La4CNTeCl3 [R3m, #160] by r2SCAN+D4 => calculated density 4.97 g/cc, decomposition energy ΔEd (compound minus competing phases) 334 meV per atom
LiAlB14 [Imma, #74] by diffusion Monte Carlo on cohesion (with LDA's fixed nodes) => DMC cohesive energy 5.77 eV/atom